Computed values

[r²SCAN+D3(BJ)] alpha-rubidium azide in I4/mcm, No. 140: static dielectric constant ε_0 = 5.0
[DFT-PBEsol] zinc-blende boron phosphide in F-43m, No. 216: static dielectric constant ε_0 = 9.5; vs experiment: static permittivity 11 (zincblende, 300 K)
[DFT-PBEsol] KAuS in Pnma, No. 62: static dielectric constant ε_0 = 7.7
[DFT-r2SCAN] KRb3Br3ClF4 in Amm2, No. 38: static dielectric constant ε_0 = 8.2
[DFT-PBEsol] Sr2La2O2S3 in C2/m, No. 12: static dielectric constant ε_0 = 12.9
[DFT-PBEsol] AgAlSiO4 in I-4, No. 82: static dielectric constant ε_0 = 6.6
[DFT-PBEsol] MgCd3F8 in Immm: static dielectric constant ε_0 = 7.4
[DFT-r2SCAN] BaSrCaS3 in C2/m, No. 12: static dielectric constant ε_0 = 12.1
[r²SCAN+D3(BJ)-ATM] Cs2SrMg2S4 in C2/m, No. 12: static dielectric constant ε_0 = 7.9
[r²SCAN+D4] CsClF2 in R-3m, No. 166: static dielectric constant ε_0 = 6.2
[DFT-r2SCAN] Fr3ScF6 in I4/m, No. 87: static dielectric constant ε_0 = 9.3
[r²SCAN+D3(BJ)-ATM] Sr2ScBiO6 in R-3, No. 148: static dielectric constant ε_0 = 31.3